When Sb substituting for Ge in Sn2GeSi [R3m] (14.3% Sb) is calculated with DFT-r2SCAN, the electronic DOS in a window of about ±0.4 eV centered on the Fermi energy is 0.195 states/eV per atom.
When O3-LiMoO2 is calculated with DFT-PBE, the electronic DOS in a window of about ±0.2 eV centered on the Fermi energy is 0.243 states/eV per atom and the ⟨v_F⟩ is 6.583 10⁵ m/s.
We ran DFT (LDA) on a freestanding sheet of 2H-PbI2 (1 layer) and found that its m_h* (harmonic average over directions) is 1.041 m0.
When the (11-20) surface of GeSiCSn [R3m] (3.8 Å film) is calculated with DFT-PBEsol, the electron affinity is 4.10 eV.
When the (100) surface plane of SrCu2O3 [Pmmn, No. 59] (4.0 Å film) is calculated with DFT-PBEsol, the calculated band gap is 0.00 eV.
When Se substituting for S in shandite-type Ni3Sn2S2 [R-3m] (1 in 8) is calculated with PET-MAD-S 1.6 (machine-learned potential), the substitutional energy is 0.50 eV.
We ran PET-MAD-S 1.6 (machine-learned potential) on a neutral Ti monovacancy (V_Ti) (site 1 of 2) in HfTiSi2 [Pmc21, No. 26] (32-atom cell, from the pure elements) and found that its E_f is 3.17 eV.
When InAl2As2Sb [Imm2, No. 44] is calculated with DFT-r2SCAN, the lattice constant a is 4.212 Å, the b is 4.240 Å and the c is 17.91 Å.